Calculated properties

C14H13N3O4S2 (P-1) was studied in HSE06, where its theoretical band gap equals 2.82 eV.

Within HSE06, potassium promethium dysprosium selenide (K2PmDySe4) (P2/m) (remark: 4f levels left out) is found to have a theoretical Eg^dir of 2.64 eV.

Within r²SCAN+rVV10 shifted to the HSE06 gap, K6Si2OS6 (P2_1/c) is found to have a refractive index for 589 nm light polarised at an angle of 42° to the a-axis of 1.81, a principal index of refraction at λ = 589 nm with vibration direction 21° from c of 1.93 and a refractive index n along [010] at λ = 589 nm of 1.93.

Within HSE06, C10H16Cl2N4O3 (P-1) is found to have a theoretical band gap of 3.48 eV.

Within r2SCAN, iron copper germanide (FeCuGe) (P4/nmm) is found to have a maximum ρλ over the transport axes of 12.1 ×10⁻¹⁶ Ω m² and a degree of transport spin polarisation of 48 %.

Within r2SCAN, copper indium selenide (Cu3InSe4) (I-42m) is found to have a width of the hyperbolic region of 0.00 eV and a mean imaginary dielectric constant ε₂ due to interband transitions at wavelengths of 800 to 2500 nm of 11.

Within r2SCAN, Ca2GaRhO6 (P21/c) is found to have an O 2p PDOS per atom integrated over occupied states of 5.0 and an oxygen 2p band centre (filled states only, Fermi level at zero) of -2.93 eV.

calcium nickel germanide (CaNi4Ge) (Cmmm) was studied in r2SCAN, where its stiffness coefficient c44 equals 56.2 GPa, its stiffness coefficient c55 equals 83.5 GPa and its stiffness coefficient c66 equals 57.4 GPa.